formula & space group & system & method & remark & result \\
\hline
YNi4Sb2 (yttrium nickel antimonide) & #136 & (100)-oriented surface, 11.1 Å film & r²SCAN & - & workfunction 4.1 eV \\
RbMg4Sb3 (rubidium magnesium antimonide) & #166 & - & HSE & - & calculated largest eigenvalue gap in the neighborhood of the Fermi level 1.190 eV; calculated energy separation between the highest filled and lowest empty states 1.190 eV \\
Co3Si (cobalt silicide) & #63 & - & r²SCAN & - & density of states within about 0.2 eV of the Fermi energy 0.470 states/eV per atom; spin polarization around the Fermi energy -8.77 %; largest local magnetic moment (spin contribution) 1.923 Bohr magnetons \\
Pt5Pd7 intermetallic & #8 & silver-for-palladium substitution (Ag_Pd) (site 4 of 7), 1 in 21 & HSE & - & density of states within about 0.4 eV of the Fermi energy 1.119 states/eV per atom \\
tetragonal perovskite PbTiO3 & - & arsenic-for-titanium substitution (As_Ti), 1 in 8 & HSE & - & calculated energy separation between the highest filled and lowest empty states 1.445 eV; total magnetic moment per cell 1 Bohr magnetons; largest local magnetic moment (spin contribution) 0.163 Bohr magnetons \\
Ca2SCl2 & R-3m & sheet, 1 layer & HSE06+D3 & - & calculated band-gap energy 4.9 eV \\
CoAl3 & P63/mmc & (0001) surface, 7.5 Å film & BEEF-vdW & - & density of states within about 0.2 eV of the Fermi energy 0.648 states/eV per atom \\
Ti2Mo5 intermetallic & #166 & (0001)-oriented surface, 12.7 Å film & HSE & - & workfunction 3.9 eV \\
Br4 I2 Rb2 Te1 & #87 & neutral iodine vacancy (V_I), 36-atom cell, from the pure elements & HSE & doubtful: it includes the strain energy of another functional's geometry & formation energy E_f 1.1 eV \\
Ti2Ag intermetallic & #139 & - & PBEsol+DMFT & - & maximum long-time d-shell magnetic moment in the paramagnetic phase 0.117 Bohr magnetons; largest instantaneous d-electron local moment 1.680 Bohr magnetons; quasiparticle mass enhancement 1/Z 1.185 \\
Ge3 P2 Pd1 & #1 & - & r²SCAN & - & enthalpy of formation -0.2 eV/atom \\
Ti4Mo intermetallic & #87 & (110)-oriented surface, 10.1 Å film & PET-OMat-S (machine-learned potential) & - & γ_surf 1.6 J/m² \\